Simulation summary

Hf2TaS4Se2 in Cm was studied in r²SCAN+D3(BJ), where its cell length a equals 18.21 Å, its b equals 3.487 Å, its cell parameter along the c axis equals 6.607 Å, its D_calc equals 6.855 g/cm³, its avg. NN distance r_NN equals 2.530 Å and its cell angle beta (conventional cell) equals 107.9 °.
Within r2SCAN, a hafnium-on-calcium substitution in PtCuCaGe2 in I-4m2 (1-in-5 replacement) is found to have a cell length a of 4.148 Å, a cell parameter along the c axis of 10.24 Å, a mean distance between the dopant and its 16 nearest neighbours of 3.206 Å and a volume change per atom of -2.836 %.
Ir6MnTi5 in Immm was studied in PBEsol, where its cell length a equals 4.077 Å, its b equals 6.950 Å and its cell parameter along the c axis equals 12.11 Å.
A sulfur-on-oxygen substitution (next to 1 Cr) in In2CrSbO8 in Cmmm (1-in-16 replacement) was studied in r2SCAN, where its cell length a equals 6.827 Å, its b equals 6.805 Å, its cell parameter along the c axis equals 6.306 Å, its mean shortest interatomic distance from the doping site equals 2.137 Å and its volume change per atom equals 4.724 %.
Al3Cu2Pt3 in P4mm was studied in r2SCAN, where its cell length a equals 3.949 Å and its cell parameter along the c axis equals 7.326 Å.
BiSnAg in R-3m was studied in r2SCAN, where its cell length a equals 4.510 Å, its cell parameter along the c axis equals 30.07 Å, its D_calc equals 8.193 g/cm³, its avg. NN distance r_NN equals 2.849 Å and its shortest interatomic distance equals 2.773 Å.
A tin-on-vanadium substitution (7-fold site) in V2NiO6 in Amm2 (1-in-8 replacement) was studied in PBEsol, where its cell length a equals 5.173 Å, its b equals 5.282 Å, its cell parameter along the c axis equals 9.180 Å, its mean shortest interatomic distance from the doping site equals 1.858 Å and its volume change per atom equals -0.390 %.
Within r2SCAN, In4P2AsSb in Cm is found to have a cell length a of 28.35 Å, a b of 4.325 Å and a cell parameter along the c axis of 7.490 Å.
AlZnY4 in P4/mmm was studied in r2SCAN, where its cell length a equals 3.562 Å, its cell parameter along the c axis equals 12.71 Å, its D_calc equals 4.612 g/cm³, its avg. NN distance r_NN equals 3.100 Å and its shortest interatomic distance equals 3.060 Å.
Within r2SCAN, an antimony-on-germanium substitution in MgPt7Ge2Bi2 in Fmmm (1-in-4 replacement) is found to have a cell length a of 5.604 Å, a b of 5.608 Å, a cell parameter along the c axis of 30.55 Å, a mean distance between the dopant and its 5 nearest neighbours of 2.599 Å and a volume change per atom of 1.626 %.
Within r2SCAN, a selenium-on-arsenic substitution (site 1 of 2) in HfMgAs2 in R3m (1-in-32 replacement) is found to have a cell length a of 3.836 Å, a cell parameter along the c axis of 19.69 Å, a mean distance between the dopant and its 6 nearest neighbours of 2.824 Å and a volume change per atom of 0.061 %.
Within r²SCAN+rVV10, Mo substituting for Sn in 4H-SnS2 in P63mc (1 in 8) is found to have a cell length a of 3.659 Å, a cell parameter along the c axis of 11.80 Å, a mean distance between the dopant and its 6 nearest neighbours of 2.472 Å and a volume change per atom of -1.354 %.
A cobalt-on-tungsten substitution in WO3 in P-421m (1-in-8 replacement) was studied in r2SCAN, where its cell length a equals 7.464 Å, its cell parameter along the c axis equals 3.935 Å, its mean distance between the dopant and its 6 nearest neighbours equals 1.821 Å and its volume change per atom equals -1.763 %.
Within HSE06, a phosphorus-on-arsenic substitution in a sheet of SnAs (1-in-18 replacement) is found to have a cell length a of 4.033 Å, a thickness t measured between outermost atomic centres of 5.297 Å, a mean distance between the dopant and its 3 nearest neighbours of 2.542 Å and a ΔA_atom/A_atom of -0.374 %.
Zr4TaNb3N8 in Amm2 was studied in r2SCAN, where its cell length a equals 5.527 Å, its b equals 6.146 Å and its cell parameter along the c axis equals 10.66 Å.
Within r2SCAN, CrInCuS4 in Imma is found to have a cell length a of 7.105 Å, a b of 7.285 Å and a cell parameter along the c axis of 10.27 Å.